Calculated properties

At the r2SCAN level, cubic SrMn$_7$O$_{12}$ shows an average volume per atom of 10.1 A^3/atom.